Computed values

* pair of neutral Kr and Ir atoms in vacuum, zero of energy at infinitely separated atoms, lowest electronic state obtained: scalar-relativistic Hartree-Fock (remark: not checked against measurements) interaction energy (0.8 Å apart) 595.6 eV, interaction energy (0.9 Å apart) 369.3 eV, interaction energy (1 Å apart) 232.3 eV